Computed values

crystal & symmetry & case & measured & method & theoretical band gap [eV] \\
\hline
SSe₃VW & No. 156 & +3% equibiaxial strain in (0001) & - & r²SCAN & 0.00 \\
O₅Ta₂ & No. 55 & shear strain of +2.4% between the [100] and [010] directions & unstrained O5Ta2 (phase not stated): band gap 4.2 eV (300 K) & GGA-PBE & 3.04 \\
baddeleyite-type TiO2 & P21/c & - & TiO2 (phase not stated): band gap 3.2 eV (bulk) & GGA-PBE & 2.24 \\
Mo₅Nb₂Ti & No. 8 & -0.8% equibiaxial strain in (001) & - & r²SCAN & 0.00 \\
hcp Co & No. 194 & -1% [0001] uniaxial strain & unstrained Co (P63/mmc): band gap 0 eV (a metal, no gap) & DFT-LDA & 0.00 \\
CaMg₄Sc & No. 216 & - & - & PBE+U & 0.00 \\
C₄Ta₃W & No. 15 & - & - & GGA-PBE & 0.00 \\
MnO₂S₂V & No. 6 & under an applied pressure of 8 GPa & - & PW91 & 0.00 \\
BaCaHf2O6 & P4/mmm & - & - & GGA-PBE & 3.61 \\
ordered Ga₀.₈Al₀.₂P & No. 160 & shear strain of +4.5% between the [11-20] and [1-100] directions & - & vdW-DF-C09 & 1.20 \\
4H-ZnS & P63mc & started as P63mc & band gap 3.85 eV (4H) & B3LYP & 3.81 \\
Al₃B₂InN₆ & No. 156 & - & - & vdW-DF-cx & 1.09 \\
Al₂IrTa & No. 119 & +2.4% [110] uniaxial strain & - & GGA-PBE & 0.00 \\
ordered ZnS₀.₈Se₀.₂ & No. 119 & - & - & HSEsol & 2.94 \\
AlAs₃B₂ & No. 156 & - & - & DFT-LDA & 0.00 \\
TaRu3 & Pm-3m & +0.5% uniaxial strain along [110] & - & r²SCAN & 0.00 \\
Be₃CS & No. 156 & -2.4% equibiaxial strain in (0001) & - & HSE06@PBE & 2.13 \\
GdO₃Y & No. 156 & +1% [1-100] uniaxial strain & - & GGA-PBEsol & 3.32 \\
Te₄TiW & No. 187 & - & - & GGA-PBE & 0.00 \\
InGa3As3Bi & Amm2 & at 1 GPa & - & GGA-PBEsol & 0.00 \\
ordered GaP₀.₅Sb₀.₅ & No. 160 & - & - & GGA-PBE & 0.00 \\
MoTa & No. 166 & +4.5% biaxial strain in (0001), no Poisson relaxation & - & LAK & 0.00 \\
CdHgSeTe & No. 156 & - & - & HSEsol & 0.20 \\
ordered Si₀.₅Ge₀.₅ & No. 194 & uniaxially strained by +2.4% along [11-20], zero transverse strain & Si0.5Ge0.5 (alloy, amorphous): optical gap 1.43 eV (film, hydrogenated a-Si,Ge:H, about 50 at.% Ge, magnetron sputtered, Tauc plot) & GFN1-xTB (tight binding) & 0.19 \\